DFT results

r2SCAN + T-matrix and Boltzmann transport predicts that Nb on Si's site in 3C-SiC (F-43m) (charge +1, no free-carrier scattering, 1e20 defects/cm³) (remark: this method missed its lab check on dopants that give free carriers) has a mean phonon-defect scattering rate from the mass change alone (2 THz) of 0.42 ns⁻¹, a mean phonon-defect scattering rate from the mass change alone (3 THz) of 3.0 ns⁻¹, a mean phonon-defect scattering rate from the mass change alone (4 THz) of 16 ns⁻¹, a mean phonon-defect scattering rate from the mass change alone (6 THz) of 300 ns⁻¹, a mean phonon-defect scattering rate from the mass change alone (8 THz) of 100 ns⁻¹ and a mean phonon-defect scattering rate from the mass change alone (12 THz) of 55 ns⁻¹.
r2SCAN molecular dynamics predicts that the Mg recoil in MgO (Fm-3m) (6-fold coordinated by O, 184 atoms in the cell, 0 K, knock-on direction ≈3° from [110] and 43° from an outward bond vector, Mg atom 3.0 Å ahead and 0.1 Å off that line) has a greatest kinetic energy of any other atom (after a recoil of 11.9 eV) of 2.2 eV, a greatest kinetic energy of any other atom (after a recoil of 17.2 eV) of 4.1 eV, a greatest kinetic energy of any other atom (after a recoil of 20.6 eV) of 6.0 eV, a greatest kinetic energy of any other atom (after a recoil of 24.8 eV) of 8.7 eV, a greatest kinetic energy of any other atom (after a recoil of 29.7 eV) of 12.2 eV and a greatest kinetic energy of any other atom (after a recoil of 32.6 eV) of 14.5 eV.
r2SCAN-D4//ωB97X-D3(BJ) gives the gas-phase dissociative ionization e⁻ + Hf(NH2)2(NMe2) → Hf(NH2)(NMe2)⁺ + NH2 + 2 e⁻ (remark: not checked against measurements) a thermochemical threshold energy at 0 K of 10.27 eV.
transition-state theory on r2SCAN+rVV10 gives the reaction [C2H3O2]* + HfI4 → I* + [C2H3O2]HfI3* at a full inhibitor layer of acetic acid (bound by AcOH → C2H3O2* + ½ H2; 7.6 per nm²) on bare Ru(0001) surface (1.57 nm² surface unit cell, gas-phase pressure of 10 Pa) (remark: not checked against measurements; a chelated product may be lower; a product has no bond to the surface, and might desorb; with estimated vibrations) a log10 of the net rate per site in s⁻¹, ignoring competing reactions (150 °C) of -17.4, a log10 of the net rate per site in s⁻¹, ignoring competing reactions (250 °C) of -14.3 and a log10 of the net rate per site in s⁻¹, ignoring competing reactions (350 °C) of -12.2.
harmonic transition-state theory on optB88-vdW//rev-vdW-DF2 predicts that CH3CO(ads) → CH2CO(ads) + H(ads) on Ir(111) at a CO precoverage of 7.8 nm⁻² (slab area 1.03 × 10⁻¹⁴ cm² per cell) (remark: the same calculation in rev-vdW-DF2 missed its lab check on clean surfaces' barriers; the layer rearranges into a higher form than its reference, and a lower one may exist) has a log10 of the forward rate constant in s⁻¹ (200 °C) of -1.6, a log10 of the forward rate constant in s⁻¹ (300 °C) of 0.9, a log10 of the forward rate constant in s⁻¹ (400 °C) of 2.6 and a log10 of the backward rate constant in s⁻¹ (300 °C, per site at unit coverages) of 6.0.
HSE06 on r2SCAN geometries predicts that a Ga atom (bonded to 4 O; 3.36 Å from the defect) at interstitial H (charge -1; as H on metal; nearest metals Zn at 1.7 Å, Ga at 1.7 Å, Ga at 3.1 Å, Ga at 3.4 Å and Zn at 3.5 Å) in amorphous InGaZnO_x (In/Ga/Zn molar ratio 2/2/1) (remark: such values missed their lab check; a learned potential made the glass; usually not the lowest form at this charge) has a quadrupole coupling C_Q of ⁷¹Ga of 13.0 MHz.
HSE gives monoclinic (P21/c) HfO2 with Pb on 6.25% of the cation sites and compensating vacancies on 3.12% of the O sites (stress-free, one quasi-random Hf30Pb2O62 cell) (remark: not checked against measurements) a calculated band gap (counting any defect levels) of 4.1 eV.
r2SCAN+rVV10 with PBEsol's Born charges and ε∞ predicts that a (100)-oriented TiO2/SnO2 superlattice in the rutile structure (1 and 1 cation planes in turn, stress-free, space group Cmm2, the ideal rutile cell's axes, single domain at 0 K and fixed strain) (remark: this method missed its lab check; the cell is polar, so this may be a frozen ferroelectric's response; undoped rutile TiO2 comes out much too soft) has a permittivity between fields of ±1 MV/cm (normal to the layers) of 21.6, a polarization induced by 1 MV/cm (normal to the layers) of 1.82 μC/cm² and an energy density stored at 1 MV/cm (normal to the layers) of 0.91 J/cm³.
HSE06-D3(BJ)//r2SCAN+rVV10 predicts that the reaction N-H* + Hf(OtBu)4 → N-Hf(OtBu)3* + tBuOH (Hf(OtBu)4 = tetrakis(tert-butoxo)hafnium) on (0001) surface of β-Si3N4 with 6.0 OH and 6.0 NH groups per square nanometre (1.50 nm² of surface per supercell) (remark: not checked against measurements; the slab has a lower form) has a reaction energy (from the separated reactants to the separated products) of -0.39 eV.
HISS predicts that an O vacancy with added H near the interface of amorphous HfO2 on amorphous InGaZn4O7 (1.8 Å into the amorphous HfO2 from interface 1) (remark: one site in one model; the defect moves or rebonds away from this site; a lower structure may be missing; the passivant doesn't stay bonded at the defect; not checked against measurements) has a passivation reaction energy (negative if exothermic) exchanging atoms with H2 molecules (Fermi level at mid-gap of amorphous InGaZn4O7) of -2.09 eV.
r2SCAN on r2SCAN+rVV10 geometries gives a C atom (in C2H8NSi; bonded to 3 H and N; one of 2 alike) of reacted SiH3(NMe2) (split into C2H8NSi (on Mo and O) and H (on Mo)) on Mo(110) surface with a 1/2 ML (2×1) oxygen overlayer in threefold sites (at a coverage of 0.89/nm²) (remark: other products may be lower) a Bader charge of C (ground state) of 0.26 e, a Bader charge of C (with the core hole, counting its charge) of -0.82 e and an adsorbate's gain of Bader electrons with the core hole (which overstates the charge transfer) of 0.31.
B2GP-PLYP-D3(BJ)//ωB97X-D3(BJ) predicts that the gas-phase dissociation SnMe2(OH) → SnMe(OH) + CH3 (remark: not checked against measurements) has a bond dissociation energy at 0 K of 1.17 eV.
ωB97M-V//ωB97X-D3(BJ) gives the gas-phase dissociative ionization e⁻ + MgCl(SMe) → Mg(SMe) + Cl⁺ + 2 e⁻ (remark: not checked against measurements) a thermochemical threshold energy at 0 K of 17.82 eV.
scalar-relativistic LDA predicts that a pair of neutral I and Cs atoms in vacuum (lowest-energy spin-unrestricted solution found) (remark: unlike r2SCAN's) has a net number of unpaired spins (0.6 Å apart) of 4 and a net number of unpaired spins (1.6 Å apart) of 0.00.
ωB97M-V//PBE0-D3(BJ) gives gaseous ReCp(CO)2(SMe2) a ground-state spin multiplicity of 1.
r²SCAN gives an O atom (bonded to 3 In; to 4 In without the defect; 3.05 Å from the defect) at interstitial H (charge -1; as a hydroxyl; nearest metals In at 2.6 Å, In at 2.7 Å, In at 2.8 Å, In at 2.9 Å and In at 2.9 Å) in amorphous In2O3 (remark: not checked against measurements; a learned potential made the glass; it may ionize in a larger cell; metals trap two of the electrons, and in HSE06 such forms are almost never as stable as charge +1; includes a lasting rearrangement of the glass; without the cell's charged background, about 0.2 eV higher per unit of positive charge; with the core hole its sign may differ) an initial-state O 1s binding-energy shift (relative to its element's mean in the defect-free film) of -0.42 eV and an initial-state O 1s binding-energy shift (relative to the same atom without the defect) of -0.56 eV.